First-principles data

With transition-state theory on rev-vdW-DF2//r2SCAN+rVV10 (no better than guessing on published processes), we obtain for the initial uptake of bis(ethylcyclopentadienyl)ruthenium after the inhibitor CF3COOH (100 Pa; a layer with a one-molecule gap in each cell wherever it stays) on bare Ru(0001) vs. methylated amorphous SiO2 standing in for SiOCH, σ(Si-CH3) = 2.8 nm⁻², σ(OH) = 1.4 nm⁻² (precursor at 10 Pa) (remark: this method missed its lab check on sticking probabilities; first steps on ideal surfaces, not a film's selectivity; one patch of a glass that a learned potential made; the limits are for a further step that takes 1 s or no time; the slab may have a lower form; this approach missed its lab check on selectivity) a log10 uptake-rate ratio, Ru(0001) over SiOCH, at 150 °C (lower bound) of -0.7 and an upper bound for the uptake rate on Ru(0001) relative to that on SiOCH, as log10, at 150 °C of 2.2.